First-principles data

Within r²SCAN, WTi3N4 (Pm-3m, cubic) is found to have a formation energy per atom of -1.44 eV per atom.